Task: estimate the DFT-r2SCAN result for an O atom (bonded to 2 In and 2 Zn at 1.96 to 2.32 Å) in low-density a-InGaZnO4 (ρ = 4.75 g/cm³) (non-defective cell, melt-quench realization 3) (remark: such values missed their lab check; a learned potential made the glass).
Answer: oxygen-17 quadrupolar coupling C_Q 2.28 MHz and electric-field-gradient (EFG) asymmetry η 0.11